| Crystal | Case | Functional | Remark | Initial-state In 1s binding-energy shift (relative to its element's mean in the defect-free film) [eV] | Initial-state In 1s binding-energy shift (relative to the same atom without the defect) [eV] |
|---|---|---|---|---|---|
| amorphous In-Ga-Zn oxide (In:Ga:Zn = 2:1:1) | In atom (bonded to 6 O; to 7 O without the defect; 2.37 Å from the defect) at an O vacancy with one H 3.4 Å away (charge -1; as H on metal; the missing O was bonded to 3 In and 1 Zn; the metals nearest to the vacant site are Ga at 1.6 Å, In at 1.7 Å, In at 2.4 Å, Zn at 3.0 Å and In at 3.6 Å) | r2SCAN | not checked against measurements; a learned potential made the glass; metals trap two of the electrons, and in HSE06 such forms are almost never as stable as charge +1; without the cell's charged background, about 0.2 eV higher per unit of positive charge; with the core hole its sign may differ | -0.33 | -0.10 |
| amorphous indium zinc oxide with an atomic In:Zn ratio of 2:1 | In atom (bonded to 5 O; 3.16 Å from the defect) at an O vacancy (charge 0; the missing O was bonded to 3 In; nearest metals In at 1.7 Å, In at 2.3 Å, In at 2.5 Å, In at 3.0 Å and In at 3.2 Å) | r2SCAN | not checked against measurements; a learned potential made the glass; the structure isn't a minimum in HSE06; with the core hole its sign may differ | 0.41 | -0.10 |